According to PET-OMat-S (machine-learned potential), the neutral H(i) defect in Tl2WCl6 [Fm-3m, no. 225] (36-atom cell, from the pure elements) has a formation energy of 2.41 eV.